Calculated properties

Crystal & Space group & System & Method & Result \\
\hline
CrFeY$_{2}$O$_{6}$ & No. 14 & (21$\bar{1}$) slab & r2SCAN+U & surface energy 1.50 J/m² \\
V$_{2}$Sm$_{2}$O$_{7}$ & No. 227 & - & r2SCAN+U & energy of a vacancy of O in a face 2.25 eV \\